AlCuPt [F4̄3m, #216] / PBEsol / lowest optical phonon at the zone centre (negative if imaginary): 170.7 cm⁻¹